a-In-Ga-O (cation ratio In:Ga = 3:1), In atom (bonded to 5 O; 3.28 Å from the defect) at an O vacancy holding one H (charge +1; as H on metal; the missing O was bonded to 4 In; nearest metals In at 2.0 Å, In at 2.2 Å, In at 2.4 Å, In at 2.6 Å and In at 3.3 Å) / DFT (r2SCAN) (remark: not checked against measurements; a learned potential made the glass; without the cell's charged background, about 0.2 eV higher per unit of positive charge; with the core hole its sign may differ) / initial-state In 1s binding-energy shift (relative to its element's mean in the defect-free film) 0.34 eV / initial-state In 1s binding-energy shift (relative to the same atom without the defect) 0.16 eV
amorphous In-Zn oxide (In:Zn = 5:1), In atom (neighbours O at 2.07, 2.09, 2.14, 2.15 and 2.24 Å; nearest metal Zn at 2.92 Å; 2.34 Å from the defect) at an O vacancy (charge +2; the missing O was bonded to 2 In and 1 Zn; nearest metals Zn at 2.3 Å, In at 2.3 Å, In at 2.5 Å, Zn at 3.0 Å and Zn at 3.1 Å) / DFT (r2SCAN) (remark: not checked against measurements; a learned potential made the glass; without the cell's charged background, about 0.2 eV higher per unit of positive charge; with the core hole its sign may differ) / initial-state In 1s binding-energy shift (relative to its element's mean in the defect-free film) 0.36 eV / initial-state In 1s binding-energy shift (relative to the same atom without the defect) 1.01 eV